Simulation summary

α-cristobalite SiO2(101) with a single-silanol density of 4.9 nm⁻², band of the O-H stretch of weakly hydrogen-bonded OH bonded to Si (one mode per cell) at the reacting site after the step O-SiMe3* + Sn(NMe2)4 → O-Sn(NMe2)3* + SiMe3(NMe2) (earlier: SiMe3(NMe2) binds at O-H and loses NMe2 as HNMe2), 1.6 nm² cell by GGA-PBEsol (remark: the product may have lower forms) → average interatomic distance in the bonds that stretch 0.984 Å